First-principles data

Within PBEsol, substitutional Ru on the Al site at the 52.2° Σ75 (3 -4 0)/(2 -11 10) asymmetric grain boundary in CsCl-type RuAl (minimum-energy configuration among those tested, 3.0 antisite atoms/nm²) (remark: not checked against measurements) is found to have a segregation energy from a substitutional site in bulk RuAl (negative if bound) (mean per antisite atom) of -0.75 eV.